Simulation summary

DFT-r2SCAN gives the F$_{B}$ defect in AlB2-type TiB$_{2}$ (1 in 16) a density of states within about 0.4 eV of the Fermi level of 0.220 states/eV per atom.
HISS gives a neutral Mg vacancy in Mg2PdZn5 (I4/mmm) (32-atom cell) a density of states within about 0.4 eV of the Fermi level of 0.244 states/eV per atom.